DFT results

According to r²SCAN ΔSCF on HSE06 geometries, an Al atom (bonded to 1 H at 1.69 Å and 4 O at 1.82 to 1.92 Å; bonded to the added H; 0.3 Å into the amorphous Al2O3 from the interface) at an O vacancy with added 2 H (charge +2; 1.8 Å into the amorphous Al2O3 from the interface) in a stack of all-amorphous Al2O3-on-SiO2 stack (remark: atoms' shifts narrowly missed their lab check; one small model of the interface; includes a wider rearrangement of the stack; the frozen core made Al's shifts 12% off in test molecules) has an Al 2p chemical shift from the average binding energy in the bulk-like region of the amorphous Al2O3 in the absence of the defect of 1.62 eV.
According to PBEsol ΔSCF on r²SCAN geometries, an Al atom (bonded to 4 O at 1.73 to 1.98 Å; 2.1 Å from the defect's centre; 3.6 Å into the amorphous Al2O3 from the electrode's outer plane) at an O vacancy (2.1 Å into the amorphous Al2O3 from the electrode's outer plane) in a stack of TiN(001)–amorphous Al2O3–TiN(001) junction with O added at an areal density of 5.2 nm⁻² (remark: atoms' shifts narrowly missed their lab check; one small model of the interface; the stack has a lower, rebuilt form; the shift's zero is unsure by a few tenths of an eV; the frozen core made Al's shifts 12% off in test molecules) has an Al 2p core-level shift (CLS) referenced to the average binding energy 3 to 5.5 Å from the metal in amorphous Al2O3 with the defect absent of 0.82 eV, an initial-state part of the Al 2p XPS chemical shift, measured from the mean line position 3–5.5 Å away from the metal in amorphous Al2O3 with the defect absent of 1.24 eV and an Al 2p ΔBE, final-state part (ref. mean line 3–5.5 Å from the metal in defect-free a-Al2O3) of -0.42 eV.